Calculated properties

compound  system  functional  remark  result
F occupying the oxygen site in amorphous 3:1:1 In-Ga-Zn oxide  at an O site originally bonded to Ga at 1.85 Å, Ga at 1.95 Å, In at 2.16 Å, Fermi level at the conduction band minimum, against ½F2 and ½O2  r2SCAN meta-GGA  a learned potential made the glass; not checked against measurements; one site in one model  energy of formation for charge state +1 -2.22 eV
Ru(OH) adsorbate on Ru(10-15)  -  RPBE//rev-vdW-DF2  the same calculation in rev-vdW-DF2 missed its lab check  reaction energy of formation from solid ruthenium, gaseous H2O and gaseous H2 -0.10 eV
nitrogen substituting for oxygen in amorphous InGaZnO4 generated with a cooling rate of 3 K/ps  at an O site originally bonded to Ga at 1.84 Å, Ga at 1.86 Å, In at 2.20 Å, Fermi level at the conduction band minimum, against ½N2 and ½O2  DD-PBE0  a learned potential made the glass; not checked against measurements, and a related check on crystals missed; one site in one model  energy of formation for charge state -1 3.04 eV
atomic O adsorbed on Mo(110) precovered with 5.3 C per nm²  1.12 nm² cell  RPBE//rev-vdW-DF2  the same calculation in rev-vdW-DF2 missed its lab check on clean surfaces; the surface itself rearranges; the layer rearranges into a lower form than its reference  formation energy relative to H2O(g) and H2(g) -1.62 eV; ΔE_ads relative to the clean surface (positive = weaker adsorption) -0.22 eV
Rh(CH3C(O)CHC(CH2)O)(C2H4)2 adsorbed on Rh(111) precovered with 15.9 Si per nm²  1.57 nm² cell  r2SCAN+rVV10//rev-vdW-DF2  the same calculation in rev-vdW-DF2 missed its lab check on clean surfaces; the slab's lower magnetic state isn't used  energy of formation from Rh(s), CH4(g), H2O(g) and H2(g) 8.41 eV
interstitial oxygen in amorphous indium gallium zinc oxide (In:Ga:Zn = 3:2:1)  at a site where it rests at charge 0 as a peroxide ion, with O bonded to In at 2.13 Å, and O bonded to In at 2.26 Å, In at 2.36 Å, In at 2.37 Å, Fermi level at the conduction band minimum, against ½O2  HSE06 hybrid DFT  a learned potential made the glass; not checked against measurements, and a related check on crystals missed; one site in one model  energy of formation for charge state 0 0.55 eV; energy of formation for charge state -2 -0.65 eV
CCC adsorbate on the silicon-terminated (112) face of tetragonal-phase MoSi2  -  optB88-vdW//rev-vdW-DF2  the same calculation in rev-vdW-DF2 missed its lab check; the surface itself rearranges  formation energy relative to CH4(g) and H2(g) 5.11 eV
OH adsorbed on the Ir(111) surface precovered with 9.7 × 10^14 O atoms/cm²  1.03 nm² cell  r2SCAN+rVV10//rev-vdW-DF2  the same calculation in rev-vdW-DF2 missed its lab check on clean surfaces; the layer rearranges into a higher form than its reference, and a lower one may exist; the search may have missed a lower arrangement of the layer  formation energy relative to H2O(g) and H2(g) 0.61 eV; ΔE_ads relative to the clean surface (positive = weaker adsorption) 0.51 eV